According to r2SCAN on HSE06 geometries, Ga on Al's site next to interstitial O in α-Al2O3 (space group R-3c) (charge +1, spin 1/2, about C1 symmetry, nucleus: Al with 6 O at 1.76 to 1.96 Å, 1.77 Å from the atom with the most spin) (remark: the isotropic part lacks core polarization) has a ²⁷Al Fermi contact coupling A_iso of -15.8 MHz and a ²⁷Al dipolar hyperfine coupling b (A∥ = a_iso + 2b) of 1.52 MHz.

At the r2SCAN on HSE06 geometries level, C_N–C_N in AlN (charge -1, spin 1/2, about Cs symmetry, nucleus: Al with 3 N at 1.90 to 1.91 Å and 1 C at 1.96 Å, 4.71 Å from the atom with the most spin) (remark: the isotropic part lacks core polarization) shows a ²⁷Al Fermi contact coupling A_iso of 66.6 MHz and a ²⁷Al dipolar hyperfine coupling b (A∥ = a_iso + 2b) of 10.2 MHz.

According to r2SCAN on HSE06 geometries, Al_Ti–Ga_Ti in rutile (TiO2) (charge -1, spin 1/2, about C1 symmetry, nucleus: Al with 6 O at 1.86 to 1.96 Å, part of the defect, 1.96 Å from the atom with the most spin) (remark: this charge is never the stable one; the isotropic part lacks core polarization) has a ²⁷Al Fermi contact coupling A_iso of -18.5 MHz and a ²⁷Al dipolar hyperfine coupling b (A∥ = a_iso + 2b) of 0.84 MHz.

According to r2SCAN on HSE06 geometries, Al_Zr–Al_Zr in monoclinic ZrO2 (charge -1, spin 1/2, about C1 symmetry, nucleus: Al with 4 O at 1.84 to 1.88 Å, part of the defect, 2.65 Å from the atom with the most spin) (remark: this charge is never the stable one; the isotropic part lacks core polarization) has a ²⁷Al Fermi contact coupling A_iso of -12.4 MHz and a ²⁷Al dipolar hyperfine coupling b (A∥ = a_iso + 2b) of 0.38 MHz.

According to DD-PBE0 on HSE06 geometries, Al on Hf's site next to interstitial H in HfZrO4 (space group Pc) (polar orthorhombic phase, Hf and Zr in alternate (001) planes, charge +1, spin 1/2, about C1 symmetry, nucleus: Al with 6 O at 1.86 to 2.14 Å and 1 H at 2.13 Å, part of the defect, 2.14 Å from the atom with the most spin) (remark: a lower, rearranged state exists; the isotropic part lacks core polarization) has a ²⁷Al Fermi contact coupling A_iso of -13.1 MHz and a ²⁷Al dipolar hyperfine coupling b (A∥ = a_iso + 2b) of 0.94 MHz.